{"compound": "Al3Zr", "space_group": "I4/mmm", "system": "free-standing 0.79 nm diameter [110] nanowire, D023 structure, 16 atoms per repeat, as Al12Zr4, 300 K, current along the wire", "method": "PBEsol on rescaled r²SCAN geometries", "remark": "not checked against measurements; very sensitive to the Fermi level; run without spin, though it may be magnetic", "ballistic conductance [G₀]": 2.60, "ballistic conductance per cross-sectional area [×10¹⁵ S/m²]": 0.416, "ratio to the bulk's ballistic conductance per area": 0.957, "ratio to the bulk's conductivity (at the same constant relaxation time)": 0.383}
{"compound": "intermediate in the gas-phase exchange of ligands between TiBr4 and Ga(CH3)3 to give Ti(CH3)Br3 and Ga(CH3)2Br", "system": "spin singlet, original and newly formed bonds coexisting", "method": "ωB97M-V//ωB97X-D3(BJ)", "remark": "not checked against measurements", "enthalpy at 298 K relative to the separated reactants [kJ/mol]": 6.0}
{"compound": "N-substituted m-phase HfO2 (P21/c) with an anion-site N fraction of 3.12% and a compensating O-vacancy fraction of 1.56%", "system": "epitaxially matched to polar-phase (001) at 0% in-plane biaxial strain, oriented to minimize its own energy, Hf32O61N2 cell", "method": "HSE06 on r²SCAN+rVV10 geometries", "remark": "not checked against measurements", "highest filled level relative to the polar Pca21 film's (aligned at the anions) [eV]": -0.04, "lowest empty level relative to the polar Pca21 film's (aligned at the anions) [eV]": 0.13}
{"compound": "WC", "space_group": "P-6m2, No. 187", "system": "WC-type, [0001] tension under a constant hydrostatic tensile stress of 2 GPa, other stress components relaxed, stress and strain relative to the hydrostatic state", "method": "r²SCAN", "lowest phonon frequency (over a small supercell's wavevectors without the translations, negative if imaginary, at 10% tensile strain) [THz]": 3.12}
{"compound": "W_6/SiO2(101) (α-cristobalite, 2.4 OSiMe3 nm⁻², 2.4 OH nm⁻²)", "system": "lowest-energy isomer identified, without surface reaction", "method": "HSE06+D3(BJ)//r²SCAN+rVV10", "remark": "the same calculation in r2SCAN+rVV10 missed its lab check; may include a change of the surface itself; an atom lies within the surface; rests on an intact structure that is metastable against reacting with the surface", "binding energy per atom against free atoms (positive if bound) [eV]": 4.47, "energy to split into adsorbed clusters of 4 and 2 atoms [eV]": 6.98}
{"compound": "Cu", "space_group": "Fm-3m, No. 225", "system": "random substitution of copper by magnesium, defect-to-lattice-site ratio 5.8:100", "method": "LDA on PBEsol geometries", "density of states at the Fermi level [states/(eV atom)]": 0.29}
{"compound": "CH3CH2CH2CH adsorbed on RuAl(110) exposing both Al and Ru atoms", "method": "rev-vdW-DF2", "remark": "this method missed its lab check; some starts fell apart, so it may be short-lived", "formation energy (against CH4(g) and H2(g)) [eV]": 2.18}
{"compound": "Fe on Ga's site with added H near the interface of SiO2 on the polar faces of GaN", "system": "interface 1 (SiO2 on Ga-polar GaN(0001)), 3.2 Å into the GaN", "method": "HSE06", "remark": "one site in one model; one charge is only metastable; its depth differs with its charge; not checked against measurements", "transition level above valence band of GaN (0/-1) [eV]": 3.29}
{"compound": "gas-phase dissociative ionization e⁻ + Co(CO)2(NO)(NMe3) → Co(CO)2(NMe3)⁺ + NO + 2 e⁻", "method": "B2GP-PLYP-D3(BJ)//ωB97X-D3(BJ)", "remark": "not checked against measurements", "thermochemical threshold energy at 0 K [eV]": 7.37}
{"compound": "ScAl", "space_group": "Pm-3m", "system": "free-standing 0.64 nm diameter [110] nanowire, 8 atoms per repeat, as Al4Sc4", "method": "PBEsol on rescaled r²SCAN geometries", "density of states at the Fermi level [states/(eV atom)]": 1.03}
{"compound": "clean C54 TiSi2(001) surface", "system": "Cl atom (bonded to Ti of the surface; one of 2 alike) of reacted SiCl2 (split into Si (on Si and Ti) and 2 × Cl (on Ti)), surface concentration Γ = 0.64 nm⁻²", "method": "PBEsol ΔSCF on r²SCAN+rVV10 geometries", "remark": "not checked against measurements; the thin slab distorts; the surface is metastable, as it has a lower form; other products may be lower", "core-level Cl 2p3/2 binding-energy shift (relative to Cl bonded to Si in gaseous SiCl2, after adding the adsorbate-free surface's work function) [eV]": -4.26}
{"compound": "adsorbate-free Al(111)", "system": "band of the antisymmetric C-H stretch of CH3 bonded to Si (6 modes per cell) at the reacting site before the step SiMe3* → SiMe2* + Me* (earlier: SiMe3(NMe2) dissociates at its bond to NMe2), cell area 1.1 nm²", "method": "rev-vdW-DF2", "remark": "not checked against measurements", "infrared intensity (per cell, field normal to the surface) [km/mol]": 26}
{"compound": "polar orthorhombic HfO2", "space_group": "Pca21, No. 29", "system": "Mg-for-Hf substitution adjacent to a Si-for-Hf substitution (Mg_Hf–Si_Hf), charge -3, spin 1/2, about C1 symmetry, nucleus: O with 1 Si at 1.68 Å and 2 Hf at 2.17 to 2.21 Å, 1.68 Å from the atom with the most spin", "method": "PBEsol on HSE06 geometries", "remark": "the electron may be partly the host's own", "isotropic ¹⁷O hyperfine coupling a [MHz]": -67.2, "axial ¹⁷O hyperfine coupling b (A∥ = a + 2b) [MHz]": -10.2, "net spin on the atom (in its Voronoi cell) [electrons]": 0.067}
{"compound": "O-atom transfer CuI(g) + N2O(g) → CuOI(g) + N2(g)", "method": "CCSD(T)//ωB97X-D3(BJ)", "remark": "the same calculation in ωB97M-V missed its lab check on activation energies; a large T1 diagnostic; a far lower saddle may exist; its basis overbinds saddles with such heavy atoms, so the barrier is probably too low", "transition-state enthalpy at 298 K (relative to the separated reactants, triplet path, step 2 of 2) [kJ/mol]": 142.3}
{"compound": "a-InGaO (In:Ga = 1:5)", "system": "Ga atom (bonded to 4 O; 4.00 Å from the defect) at an O vacancy (charge +2; the missing O was bonded to 3 Ga; nearest metals Ga at 1.4 Å, Ga at 2.2 Å, Ga at 2.4 Å, Ga at 3.4 Å and Ga at 3.5 Å)", "method": "HSE06 on r²SCAN geometries", "remark": "such values missed their lab check; a learned potential made the glass; the structure isn't a minimum in HSE06; includes a lasting rearrangement of the glass", "quadrupole coupling C_Q of ⁷¹Ga [MHz]": 29.1}
{"compound": "TaCl5 on the bare platinum (111) surface", "system": "molecular adsorbate, areal density 0.94 nm⁻²", "method": "rev-vdW-DF2", "remark": "the same calculation in r2SCAN+rVV10 missed its lab check", "adsorption energy (negative if bound) [eV]": -1.81}
{"compound": "SiO2 on biaxially strained Si0.75Ge0.25(110) (in-plane lattice constant of Si)", "system": "Si dangling bond (backed by three Si, a centre of the Pb family) near the interface, 0.7 Å into the Si0.75Ge0.25 from interface 2, total charge 0, reaction: Si-H + H2O → Si-OH + H2", "method": "RPBE", "remark": "one path at one site in one model; the bonds that change differ from those named; the reactants have a lower arrangement; not checked against measurements", "forward barrier [eV]": 1.00}
{"compound": "fluorinated monoclinic ZrO2(-111), with 18.0 F per nm²", "system": "reaction Zr* + 4 F* + 3 iPrOH(g) → Zr vacancy + ZrF(OiPr)3(g) + 3 HF(g) at a top Zr atom (originally bonded to 6 F; already out on the surface, 6.4 Å from its lattice site), in a rebuilt form of the surface, 1.33 nm² cell", "method": "RPBE//r²SCAN+rVV10", "remark": "r2SCAN+rVV10 missed its lab check on which materials etch; the surface has many rebuilt forms, and lower ones may exist; the surface is metastable, as it has a lower form", "overall reaction energy per atom removed [eV]": 2.47}
{"compound": "hexagonal BN", "system": "Al-for-B substitution adjacent to a Be-for-B substitution (Al_B–Be_B), at the measured lattice, charge 0, spin 1/2, about C1 symmetry, nucleus: B with 3 N at 1.41 to 1.44 Å, 1.41 Å from the atom with the most spin", "method": "HSE06", "remark": "in a test radical the isotropic part was over 25% off the all-electron value", "isotropic ¹¹B hyperfine coupling a [MHz]": -24.1, "axial ¹¹B hyperfine coupling b (A∥ = a + 2b) [MHz]": 3.53}
{"compound": "clean (110) surface of InP", "system": "reaction Zn(C2H5)2(g) → ZnC2H5* + C2H5* (dissociative adsorption; ZnC2H5 goes to the P atom and C2H5 to the In atom) at two bonded surface atoms (bare In and bare P), 1.47 nm² supercell", "method": "r²SCAN+rVV10", "zero-point correction to the activation barrier (from the adsorbed state) [eV]": -0.02, "zero-point correction to the transition-state energy (relative to the separated reactants) [eV]": -0.02, "zero-point correction to the adsorption energy before reaction [eV]": 0.00, "zero-point correction to the reaction energy (from the separated reactants to the product) [eV]": 0.02}
{"compound": "hydroxylated hexagonal La2O3(0001), with 10.0 OH per nm²", "system": "band of the bend of OH bonded to two La (the highest in wavenumber of 3 such; one mode per cell) at the reacting site before the step O-H* + MoO2Cl2 → O-MoO2Cl* + HCl, 1.2 nm² cell", "method": "rev-vdW-DF2", "remark": "such values missed their lab check in r2SCAN+rVV10; one of several forms of this termination", "harmonic wavenumber [cm-1]": 750}
{"compound": "amorphous SiO2 with one OH group to six Si (modelled as Si36O75H6)", "system": "reaction Si-OH + HBr → Si-Br + H2O of one molecule with one Si-OH bond, at one 1.62 Å bond picked for a low product, with the attacked Si bonded to 4 O, and the leaving O to 1 H and 1 Si at an angle of 118° to the bond", "method": "r²SCAN+rVV10", "remark": "this method missed its lab check on reaction energies; the glass is a bond-switching model", "reaction energy (from the free gas and the empty glass, with the by-product removed to the gas, negative if favourable) [eV]": 0.18}
{"compound": "the reaction Rh(EtCp)(cod)* → Rh(cyclo[C(CHCH3)CHCHCHCH])(cod)* + H* on Rh(111) precovered with 7.6 O per nm²", "system": "1.57 nm² cell, cod: 1,5-cyclooctadiene", "method": "harmonic transition-state theory on r²SCAN+rVV10//rev-vdW-DF2", "remark": "the same calculation in rev-vdW-DF2 missed its lab check on clean surfaces' barriers; includes a transfer of charge that depends on the cell, and is probably overstated; the layer has a lower arrangement that the search missed; the layer rearranges into a higher form than its reference, and a lower one may exist; the search may have missed a lower arrangement of the layer; the slab's lower magnetic state isn't used; may be too fast, as any rise to the separated fragments isn't counted", "log10 of the forward rate constant in s⁻¹ (200 °C)": 9.5, "log10 of the forward rate constant in s⁻¹ (300 °C)": 9.9, "log10 of the forward rate constant in s⁻¹ (400 °C)": 10.2}
{"compound": "In2O3 in the amorphous phase", "system": "In atom (bonded to 6 O; 2.68 Å from the defect) at interstitial H (charge +1; as a hydroxyl; nearest metals In at 2.7 Å, In at 2.7 Å, In at 2.7 Å, In at 3.2 Å and In at 3.8 Å)", "method": "r²SCAN", "remark": "such values missed their lab check, which had only other elements; a learned potential made the glass; the structure isn't a minimum in HSE06", "quadrupole coupling C_Q of ¹¹⁵In [MHz]": 242, "field-gradient asymmetry η": 0.67}